the gas-phase protolysis WH2Br3 + H2 → WH3Br2 + HBr by ωB97X-D3(BJ) => r_W–H (new bond in product 1) 1.68 Å, MBO of the newly formed W–H bond in product 1 0.96, partial atomic charge (Hirshfeld) on W in product 1 0.35 e, newly formed H–Br bond distance in product 2 1.42 Å, H-Br Mayer BO (bond formed, product 2) 0.99